Computed values

Crystal	Space group	Case	Theory	Remark	O 1s core-level shift (CLS) referenced to the ideal bulk crystal [eV]	Initial-state contribution to the O 1s core-level shift relative to the perfect crystal [eV]	Final-state relaxation contribution to the O 1s BE shift from the perfect-lattice value [eV]
cubic Sc2O3	Ia-3	Mg on Sc's site next to interstitial H, charge 0, on the Sc site with 6 O at 2.08 to 2.16 Å, atom: O with 1 H at 1.02 Å, 1 Mg at 2.19 Å, 3 Sc at 2.21 to 2.36 Å and 1 O at 2.55 Å, 1.0 Å from the defect	r2SCAN ΔSCF	such values missed their lab check	1.75	1.08	0.67